Simulation summary

RuP3 (P-1) / PBEsol+DMFT / calculated band gap 1.1 eV
SrRhO6I (P312), (11-20) surface, 5.2 Å film / HSE06 / electron affinity 4.1 eV
Pd2AgZn (P4/mmm) / r2SCAN+SOC / density of states within about 0.4 eV of the Fermi level 0.239 states/eV per atom
Zr2Hf (P6/mmm), neutral Vac_{Zr} defect, simulation box of 36 atoms / optB88-vdW / density of states within about 0.4 eV of the Fermi level 1.076 states/eV per atom
SrCa2Pd2 (P4/mbm), (100) surface, 7.9 Å film / r2SCAN / calculated band gap 0.0 eV
Fe2Al (P-3m1), (0001) surface, 10.2 Å film / PBEsol / magnetic moment 1.4 μB/atom
RuW2Ta3 (P4/mmm) / r2SCAN / volume 16 Å³/atom
FeCo2Ga (Fm-3m), (110) surface, 8.0 Å film / r2SCAN (remark: doubtful) / spin polarisation near the Fermi level -30.07 %
W6Ta (R-3) / PET-OMat-S (machine-learned potential) / lowest optical phonon at the zone centre (negative if imaginary) 133.5 cm⁻¹
Hf4ZnN2 (P21/m), neutral N interstitial, 28-atom cell, from the pure elements / MS-PBEl (remark: doubtful: it includes the strain energy of another functional's geometry) / formation energy -1.1 eV
NiLa3Si3 (Imm2), (010) face, 8.7 Å thick film / PBEsol / surface energy 1.4 J/m2
CdSbAsO5 (P-1) / LDA (remark: doubtful: it includes the strain energy of another functional's geometry) / formation energy -1.5 eV/atom
TaGaBaO5 (C2/c) / rev-vdW-DF2 / calculated smallest direct gap 3.510 eV
VTi4O8 (C2/m), neutral Va_{O} defect (next to 2 Ti and 1 V), 26-atom host supercell, chemical potentials taken from the elemental phases / GAM (remark: doubtful: it includes the strain energy of another functional's geometry) / formation energy 4.2 eV
CoWGe2Si2 (P4/mmm) / PBEsol / elastic constant C33 349.3 GPa / elastic constant C44 82.01 GPa / Poisson's ratio (Hill average) 0.266
Ir3Si (I4/mcm), Rh_{Ir} defect (13-fold site), substituted fraction x = 1/24 / HSE06 / density of states within about 0.4 eV of the Fermi level 0.393 states/eV per atom